DFT results

## alpha-quartz SiO₂ (space group P3₂21, no. 154), (0001)-plane biaxial strain: +0.5%
PBE results
remark: doubtful: the differences between the cells may be largely numerical noise or rounding
hole mass (harmonic mean over directions): 3.284 m_e

## Zn₃MgTe₄ (space group P3m1, no. 156)
PBEsol results
hole mass (harmonic mean over directions): 0.232 m_e

## Ti₂SiGeO₈ (space group Immm, no. 71), +1.5% biaxial strain in (001), no Poisson relaxation
PBEsol results
hole mass (harmonic mean over directions): 1.669 m_e
energy relative to the unstrained cell: 8.532 meV/atom
mean in-plane stress, positive in tension: 9.861 GPa

## MoWO₆ (space group P4/nmm, no. 129)
SCAN results
remark: doubtful
hole mass (harmonic mean over directions): 1.545 m_e

## Ga₂AgLiS₄ (space group I4̄2m, no. 121), (001)-plane biaxial strain: +1.2%
PBEsol+D3 results
hole mass (harmonic mean over directions): 0.602 m_e

## In₂Sc₂YN₅ (space group Imm2, no. 44), (001)-plane biaxial strain: -1%
LDA results
hole mass (harmonic mean over directions): 0.360 m_e
energy relative to the unstrained cell: 3.183 meV/atom
mean in-plane stress, positive in tension: -4.281 GPa

## cubic SnSrO₃
r2SCAN+SOC results
remark: doubtful
hole mass (harmonic mean over directions): 1.017 m_e

## SrO (space group P4/nmm, no. 129)
PBE+D3(BJ) results
hole mass (harmonic mean over directions): 1.466 m_e

## CdZnGe2O6 (space group R3)
RPBE+D3 results
remark: doubtful
hole mass (harmonic mean over directions): 2.609 m_e

## Mg5Zn2O7 (space group C2/m), -1.5% biaxial strain in the (100) plane
PBEsol results
remark: doubtful
hole mass (harmonic mean over directions): 1.056 m_e

## RbPbI2Br (space group P4/mmm)
PBE results
hole mass (harmonic mean over directions): 0.160 m_e

## BAl₃PSbAs₂ (space group Amm2, no. 38)
PBE results
hole mass (harmonic mean over directions): 0.210 m_e

## LiNbO3 (space group C2/m), -1.5% biaxial strain in the (010) plane
PBE results
hole mass (harmonic mean over directions): 1.520 m_e
energy relative to the unstrained cell: 2.244 meV/atom
mean in-plane stress, positive in tension: -1.785 GPa

## Sn₂PbSrO₆ (space group P4/mmm, no. 123)
PBE results
remark: doubtful
hole mass (harmonic mean over directions): 1.341 m_e

## Sc₂InBN₄ (space group Cm, no. 8)
r2SCAN results
hole mass (harmonic mean over directions): 1.184 m_e

## α-SnCN2H5I3 (space group Amm2), +1.5% uniaxial strain along [010]
r2SCAN results
hole mass (harmonic mean over directions): 0.106 m_e
energy relative to the unstrained cell: 0.218 meV/atom
uniaxial stress, positive in tension: -0.114 GPa